Simulation summary

Compound	Case	Functional	Remark	Segregation energy from a substitutional site in bulk Ir (negative if bound) (most stable site) [eV]
Co at the fcc Ir Σ5 (210)[001] symmetric tilt GB	1 solute atom per 0.83 nm²	DFT-PBEsol	the same calculation in r2SCAN missed its lab check	-0.21